Calculated properties

Mo2S3Se (P3m1), +3% uniaxial strain along [1-100], other dimensions held by PBE (remark: doubtful: it includes the strain energy of another functional's geometry) -> E_strained − E_unstrained -3.183 meV atom⁻¹